First-principles data

Crystal; Functional; Remark; Result
film of YOF(0001) on InVO4(010); r2SCAN+rVV10 with HSE06 band edges; -; "hole barrier from the film into the substrate 1.69 eV; electron barrier from the substrate into the film 3.70 eV"
junction between CaZrO3 and PbZrO3, (001) orientation, at the in-plane lattice constant of CaZrO3; a dielectric-dependent hybrid+SOC; this method failed a lab check: barrier for electrons; electron barrier from the first layer into the second layer -1.604 eV
Tl(10-10)/GaTe monolayer junction; r2SCAN+rVV10 with HSE06 band edges; this method failed a lab check: a barrier's change between two contacts, against spectra; "ΦBn 0.41 eV; ΦBp 1.713 eV"
Pd7Se2(100) on top of CsICl2(01-12); r2SCAN+rVV10; -; "shortest nearest-neighbor distance across the interface 2.41 Å; interfacial dipole shift -1.37 eV"
Y2C(10-14) on MgGeP2(101); r2SCAN+rVV10 with HSE06 band edges; this method failed a lab check: a barrier's change between two metals on one substrate; "ΦBn 0.60 eV; ΦBp 1.48 eV"
Ba3Nb2O8(0001) on top of Se(10-10); r2SCAN+rVV10; -; "interfacial work of separation 0.38 J/m^2; shortest nearest-neighbor distance across the interface 2.64 Å; interfacial dipole shift -1.23 eV"
MnPt(110) on top of Bi(0001); r2SCAN+rVV10; -; "interfacial work of separation 1.49 J/m^2; shortest nearest-neighbor distance across the interface 2.68 Å; ΔΦ (film relative to the substrate) 0.45 eV"
Pt(001)/K-ended KMgF3(001) (cubic perovskite structure); r2SCAN+rVV10; this method failed a lab check: a work of adhesion's change between two substrates; "interfacial work of separation 0.41 J/m^2; adhesion energy Wad (capped at twice the metal's surface energy) 0.41 J/m^2; equilibrium contact angle 147 deg"
NiSi2(111) on top of Ta2Ni(211); r2SCAN+rVV10; -; "interfacial work of separation 4.09 J/m^2; shortest nearest-neighbor distance across the interface 2.12 Å; ΔΦ (film relative to the substrate) 0.17 eV"
IrO2(101) on top of Mg2PN3(100); r2SCAN+rVV10; -; "shortest nearest-neighbor distance across the interface 1.90 Å; interfacial dipole shift 2.33 eV"
film of Y0.7Ta0.3O1.8 on 4H-SiC; dielectric-dependent PBE0; a learned potential made the glass; computed insulator band gap 5.874 eV
junction between β-Al0.25In0.25Ga1.5O3 and β-Al0.5In0.5GaO3, (010) orientation, at the in-plane lattice constant of β-Al0.25In0.25Ga1.5O3; a dielectric-dependent hybrid+SOC; this method failed a lab check: barrier for holes; hole barrier from the first layer into the second layer -0.179 eV